{"compound": "gas-phase ion-pair formation e⁻ + ZrCl3(OtBu) → ZrCl2(OtBu)⁺ + Cl⁻ + e⁻", "method": "ωB97M-V//ωB97X-D3(BJ)", "remark": "not checked against measurements", "0 K thermochemical limit for the reaction [eV]": 8.37}
{"compound": "α-AlF3(01-12) with one added AlF3 unit", "system": "reaction Al* + 3 F* + 3 Ga(NMe2)3(g) → Al(NMe2)3(g) + 3 GaF(NMe2)2(g) at the added Al atom (originally bonded to 5 F), 1.92 nm² cell", "method": "RPBE//r2SCAN+rVV10", "remark": "r2SCAN+rVV10 missed its lab check on which materials etch", "ΔE_rxn per atom removed (overall reaction) [eV]": 2.47}
{"compound": "gas-phase dissociative ionization e⁻ + SnCl3(OEt) → SnCl3⁺ + OEt + 2 e⁻", "method": "B2GP-PLYP-D3(BJ)//ωB97X-D3(BJ)", "remark": "not checked against measurements; a structure keeps a stray imaginary mode", "0 K thermochemical limit for the reaction [eV]": 11.79}
{"compound": "alpha-aluminium oxide", "space_group": "R-3c", "system": "C-N pair (CO–NO), charge 0, spin 1/2, about C1 symmetry, nucleus: O with 3 Al at 1.79 to 1.86 Å, 2.56 Å from the atom with the most spin", "method": "DFT-HSE06", "isotropic hyperfine parameter a for ¹⁷O [MHz]": -14.3, "¹⁷O axial hyperfine parameter b with A∥ = a + 2b [MHz]": -6.83, "¹⁷O NQCC [MHz]": 1.96, "ηQ": 0.46, "spin density integrated over the atom's Voronoi cell [electrons]": 0.042, "s-projected spin magnetization within the atom's PAW sphere [electrons]": 0.002}
{"compound": "CoCl2(10-14)", "system": "top Co atom (originally bonded to 5 Cl) carrying 1 C2H5 (the surface has 1 Cl fewer), 1.49 nm² cell", "method": "r2SCAN+rVV10", "remark": "another spin state is close in energy; its electronic state is in doubt", "Bader net atomic charge (NAC) of Co [e]": 1.05, "total Bader charge on the ligands [e]": -0.03, "displacement of the Co atom toward the vacuum [Å]": 0.06, "minimum Co-surface bond length [Å]": 2.26, "no. of Co-surface bonds left": 4}
{"compound": "gaseous InMeI2", "system": "name: diiodo(methyl)indium", "method": "ωB97M-V//ωB97X-D3(BJ)", "In 5p character of the excess-electron orbital in the relaxed anion [%]": 29, "In 5s character of the excess-electron orbital in the relaxed anion [%]": 29, "I 5p character of the excess-electron orbital in the relaxed anion [%]": 22, "C 2p character of the excess-electron orbital in the relaxed anion [%]": 9, "share of the attached electron's orbital in the relaxed anion not accounted for by the isolated atoms' occupied shells [%]": 7, "root-mean-square (RMS) radius of the orbital occupied by the extra electron in the geometry-optimized anion [Å]": 2.4}
{"compound": "MeSH adsorbed on hydroxylated anatase TiO2(001), with 4.7 terminal OH per nm²", "system": "coverage 0.78 per nm², intact", "method": "r2SCAN+rVV10", "remark": "not checked against measurements; the real surface's reconstruction is left out", "E_slab+ads − E_slab − E_ads,free [eV]": -0.60}
{"compound": "selenium vacancy in free-standing single-layer 1T-PtSe2", "method": "DFT-HSE06", "q at EF = E_VBM + Eg/2 [e]": 0.00, "most positive stable charge state [e]": 1, "smallest stable q (signed) [e]": -1}
{"compound": "nitrogen substituting for oxygen in amorphous gallium zinc oxide with Ga:Zn = 1:5", "system": "O site with d(O–Ga) = 1.81 Å and d(O–Zn) = 1.86, 1.92 Å in the defect-free cell", "method": "DD-PBE0", "remark": "a learned potential made the glass; not checked against measurements, and a related check on crystals missed; a single hole may be bound too weakly; one site in one model; includes a lasting rearrangement of the glass", "donor level (+/0) below Ec [eV]": 0.94, "donor level (+/0) above Ev [eV]": 2.67}
{"compound": "adsorbed NH3 on clean NiO(100)", "system": "molecular adsorption, coverage 0.73 nm⁻²", "method": "rev-vdW-DF2//r2SCAN+rVV10", "remark": "not checked against measurements; no Hubbard U", "E_slab+ads − E_slab − E_ads,free [eV]": -0.99}
{"compound": "amorphous-phase Si2N2O", "system": "reaction Si-N + HBr → Si-Br + H-N of one molecule with one Si-N bond, single site selected for a low product, r(Si–N) = 1.87 Å, 1 O + 3 N on the attacked Si, 3 Si on the leaving N, angles to the bond 89°/153°", "method": "r2SCAN on r2SCAN+rVV10 geometries", "remark": "not checked against measurements; a learned potential made the glass", "insertion energy of the intact molecule from the gas phase to a site beside the bond in the empty glass [eV]": 0.86}
{"compound": "face-centered cubic metallic rhodium", "system": "S substitutional (SRh)", "method": "RPBE", "remark": "the same calculation in PBEsol missed its lab check", "lowest eigenvalue of the elastic dipole tensor (positive for lattice expansion) [eV]": 2.9, "P2, elastic dipole tensor eigenvalue with P1 ≤ P2 ≤ P3 (positive for expansion) [eV]": 2.9, "highest principal component of the elastic dipole tensor, P_max (positive for expansion of the host) [eV]": 4.7}
{"compound": "α-cristobalite SiO2(101) surface with 4.9 single silanol groups per nm²", "system": "Hf atom (in Cl2HHf; bonded to H and 2 Cl, and to 2 O of the surface) of the adsorbed product of the step O-HfCl3* + H2 → O-HfHCl2* + HCl (earlier: HfCl4 binds at O-H and loses Cl as HCl), coverage 0.61 × 10¹⁴ cm⁻²", "method": "r2SCAN+rVV10", "remark": "the product may have lower forms", "length of the Hf–H bond [Å]": 1.84, "shortest Hf–Cl bond length [Å]": 2.32, "maximum Hf–Cl bond length [Å]": 2.40, "shortest Hf–O_surf bond distance [Å]": 1.92, "longest Hf–O(surf) bond length [Å]": 2.30, "vertical position with respect to the top non-H surface atom prior to adsorption [Å]": 1.2}
{"compound": "Ru(dmpd)2 adsorbed on Ru(0001) precovered with 3.8 NH per nm²", "system": "1.59 nm² cell, dmpd: 2,4-dimethylpentadienyl", "method": "r2SCAN+rVV10//rev-vdW-DF2", "remark": "the same calculation in rev-vdW-DF2 missed its lab check on clean surfaces", "chemisorption or physisorption energy (negative if bound) [eV]": -0.78, "change in adsorption energy relative to the clean surface (positive = weaker binding) [eV]": 0.75}
{"compound": "a polycrystalline fcc Au interconnect line with no liner", "system": "trench twice as deep as wide, 295 K, diffuse walls, grains as long as the conductor is wide", "method": "r2SCAN + a Boltzmann-Landauer line model", "remark": "not checked against measurements; some of the line model's inputs missed their lab checks; the functionals differ widely on the bulk resistivity", "resistivity from phonon scattering [μΩ cm]": 2.81, "resistivity added by wall scattering (10 nm wide trench) [μΩ cm]": 6.13, "resistivity added by wall scattering (20 nm wide trench) [μΩ cm]": 3.03}
{"compound": "InGaZnO4 (amorphous, initially bare) after HCl adsorption to a surface coverage of 7.7 per square nanometer", "system": "removal of one surface atom as InCl3(g), in-plane supercell area: 1.16 nm2", "method": "rev-vdW-DF2//r2SCAN+rVV10", "remark": "not checked against measurements; a rebuilt layer, which a real surface needn't reach; an upper bound; one patch of a glass that a learned potential made", "ΔE_removal at the most favorable site found, with any ligands drawn from the surface [eV]": 2.33}
{"compound": "TaN(10-11) surface reaction Ta(CH3)(NH)Cl2* → Ta(CH3)NCl2* + H* (ε phase, N-terminated slab)", "method": "rev-vdW-DF2", "remark": "this method puts whole depositions too far uphill", "reaction energy at infinite separation of the adsorbed species [eV]": -0.73}
{"compound": "gas-phase abstraction Ir(EtCp)(cod) + OH → Ir(cyclo[C(CHCH3)CHCHCHCH])(cod) + H2O", "system": "cod: 1,5-cyclooctadiene", "method": "ωB97M-V//ωB97X-D3(BJ)", "remark": "this method missed its lab check on activation energies", "enthalpy of the doublet transition state relative to the separated reactants at 298 K [kJ mol⁻¹]": -17.4}
{"compound": "3C-gallium monophosphide", "system": "Co atom occupying a Ga lattice site (CoGa), defect charge -1, spin moment 3 μB, concentration 1·10²⁰ cm⁻³, neglecting scattering by free electrons and holes", "method": "r2SCAN + T-matrix and Boltzmann transport", "remark": "this method missed its lab check on dopants that give free carriers; the defect's scattering is probably a little low; leaves out scattering by the defect's spin or reorientation; the change in the bonds probably reaches beyond the atoms calculated", "relative decrease in lattice thermal conductivity κL at 300 K [%]": 17, "additional thermal resistivity at 300 K [m K/kW]": 1.9}
{"compound": "m-hafnium dioxide", "system": "N atom occupying an O lattice site (NO), 4e Wyckoff site with mixed coordination by hafnium (3) and oxygen (1), ⟨d⟩ = 2.19 Å over all neighbours", "method": "DFT-r2SCAN", "remark": "this charge state isn't settled", "Bader charge of the N atom in charge state +3 [e]": -0.18}
{"compound": "the Σ3 (55-7)/(-1-13)[1-10] asymmetric tilt grain boundary in diamond-cubic C", "method": "DFT-HSE06", "remark": "from thin grains and few k-points, so it can be tenths of an eV off; a lower structure may exist; may depend on the cell's size", "computed energy gap Eg [eV]": 5.51, "highest occupied eigenvalue relative to the bulk VBM [eV]": -0.30, "lowest unoccupied level measured from the bulk CBM [eV]": -0.14}
{"compound": "a-In–Ga–Zn–O with cation ratio In:Ga:Zn = 4:2:3", "system": "In atom (neighbours O at 2.14, 2.16, 2.16, 2.27 and 2.34 Å; H at 1.99 Å; nearest metal Ga at 3.12 Å; 1.99 Å from the defect) at an O vacancy holding one H (charge +1; as H on metal; the missing O was bonded to 3 In; nearest metals In at 2.1 Å, In at 2.2 Å, In at 2.4 Å, In at 3.1 Å and In at 3.2 Å)", "method": "DFT-r2SCAN", "remark": "such values missed their lab check, which had only other elements; a learned potential made the glass", "quadrupole coupling constant C_Q of ¹¹⁵In [MHz]": 169, "asymmetry parameter η of the electric field gradient tensor": 0.82}
{"compound": "gaseous SiH2(NH2)2", "system": "name: diaminosilane", "method": "binary-encounter-Bethe (BEB) theory on Hartree-Fock orbitals with an ωB97M-V threshold", "remark": "not checked against measurements", "total electron-impact ionization cross section at the peak [Å²]": 8.87, "electron energy at which the ionization cross section peaks [eV]": 73}
{"compound": "SnBr4 on an otherwise clean Cu(111) surface", "system": "coverage 1.14 per nm², reacted: split into SnBr2 (on Cu) and 2 × Br (on Cu), 2 Br-Sn bonds opened", "method": "vdW-DF2", "remark": "the same calculation in r2SCAN+rVV10 missed its lab check", "ΔE_ads, reactive, from the gas phase (exothermic < 0) [eV]": -2.65}
{"compound": "nitrogen substituting for oxygen in amorphous gallium zinc oxide with Ga:Zn = 2:1", "system": "on a threefold-coordinated O site with Ga neighbors at 1.87, 1.90 and 1.94 Å in the pristine host", "method": "DD-PBE0", "remark": "a learned potential made the glass; not checked against measurements, and a related check on crystals missed; one site in one model", "ΔE for filling V_O with ½N2 (q = 0 → -1, EF = E_CBM, negative if favorable) [eV]": -2.12, "ΔE for filling V_O with ½N2 (q = +2 → -1, EF = E_CBM, negative if favorable) [eV]": -4.53}
{"compound": "SiMeCl3 adsorbed on bare Si(100), with buckled dimers (p(2×2))", "system": "coverage 0.85 per nm², reacted: split into SiCH3Cl2 (on Si) and Cl (on Si), 1 Si-Cl bond opened", "method": "HSE06-D3//r2SCAN+rVV10", "remark": "the same calculation in r2SCAN+rVV10 missed its lab check; other products may be lower", "ΔE_ads, reactive, from the gas phase (exothermic < 0) [eV]": -2.71}
{"compound": "WZ-ZnO(10-10) (clean surface + 11.9 H_ads per nm²)", "system": "removal of one surface atom as H2O(g), in-plane supercell area: 1.34 nm2", "method": "rev-vdW-DF2//r2SCAN+rVV10", "remark": "not checked against measurements; an upper bound", "ΔE_removal at the most favorable site found, with any ligands drawn from the surface [eV]": 1.40}
{"compound": "the reaction CH3C* → CH2C* + H* on Si-terminated Mo5Si3(110)", "method": "harmonic transition-state theory on RPBE//rev-vdW-DF2", "log10 k_fwd (s⁻¹) at 200 °C": 6.8, "log10 k_fwd (s⁻¹) at 300 °C": 7.8, "log10 k_fwd (s⁻¹) at 400 °C": 8.4, "300 °C reverse rate constant per site at unit coverages, log10(k/s⁻¹)": 8.4}
{"compound": "a-In–Ga–Zn–O with cation ratio In:Ga:Zn = 5:1:3", "system": "O atom (bonded to 2 In and 2 Zn; 3.02 Å from the defect) at interstitial H (charge -1; as a hydroxyl; nearest metals Zn at 2.4 Å, In at 2.5 Å, In at 2.6 Å, In at 2.9 Å and In at 3.1 Å)", "method": "DFT-r2SCAN", "remark": "such values missed their lab check; a learned potential made the glass; it may ionize in a larger cell; metals trap two of the electrons, and in HSE06 such forms are almost never as stable as charge +1; includes a lasting rearrangement of the glass", "electric quadrupole coupling constant C_Q of the O-17 nucleus [MHz]": 3.87, "asymmetry parameter η of the electric field gradient tensor": 0.69}
{"compound": "the gas-phase dissociative electron attachment e⁻ + ZnEt(NMe2) → ZnEt + NMe2⁻", "method": "CCSD(T)//ωB97X-D3(BJ)", "remark": "not checked against measurements", "0 K thermochemical limit for the reaction [eV]": 2.62}
{"compound": "rutile SnO2", "space_group": "P42/mnm", "system": "Si on Sn's site, charge +1, spin 1/2, about C2v symmetry, nucleus: Sn with 6 O at 2.05 to 2.14 Å, 4.13 Å from the atom with the most spin, mean of 4 alike", "method": "PBEsol on HSE06 geometries", "remark": "the isotropic part lacks core polarization", "isotropic ¹¹⁹Sn hyperfine coupling constant A_iso [MHz]": 19.7, "anisotropic ¹¹⁹Sn hyperfine coupling constant b (A∥ = a + 2b) [MHz]": -0.38}
{"compound": "amorphous In-Ga-Zn oxide (In:Ga:Zn = 3:1:1)", "system": "In atom (bonded to 6 O; to 5 O without the defect; 1.95 Å from the defect) at an O vacancy (charge +2; the missing O was bonded to 2 In and 2 Zn; nearest metals In at 2.0 Å, Zn at 2.3 Å, Zn at 2.3 Å, In at 3.0 Å and Zn at 3.4 Å)", "method": "DFT-r2SCAN", "remark": "not checked against measurements; a learned potential made the glass; includes a lasting rearrangement of the glass; without the cell's charged background, about 0.2 eV higher per unit of positive charge; with the core hole its sign may differ", "initial-state chemical shift of the In 1s binding energy from its mean in the defect-free film [eV]": 0.00, "initial-state In 1s core-level binding energy shift relative to the same atom in the defect-free structure [eV]": 0.18}